{"compound": "Hf3Ni4Sb4", "space_group": "I-42m, No. 121", "method": "r²SCAN", "calculated density [g cm⁻³]": 9.59, "cohesive energy [eV atom⁻¹]": 5.02}
{"compound": "thallium(I) arsenate (Tl3AsO4)", "space_group": "P63, No. 173", "method": "r²SCAN+rVV10", "volume per atom [Å³/atom]": 19.7}
{"compound": "CsLuCdTe3", "space_group": "Cmcm, No. 63", "method": "G0W0 with spin-orbit coupling", "calculated bandgap energy [eV]": 2.57}
{"compound": "HfMoSi", "space_group": "Pnma, No. 62", "method": "r²SCAN, from the optical spectrum", "free-carrier plasma energy [eV]": 3.13}